DFT results

Task: estimate the r2SCAN+rVV10//rev-vdW-DF2 result for the reaction Ru(C2H5)Cp(CO)2* + H* → RuCp(CO)2* + C2H6* on Ru(0001) (remark: this method puts whole depositions too far uphill).
Answer: energy change of the surface reaction, each species adsorbed on its own -0.84 eV

Task: estimate the RPBE//rev-vdW-DF2 result for Mo(CO)(NO)* → Mo(NO)* + CO* on Mo(110) (remark: this method puts whole depositions too far uphill; a ligand is bound by another atom than usual).
Answer: energy change of the surface reaction, each species adsorbed on its own 0.54 eV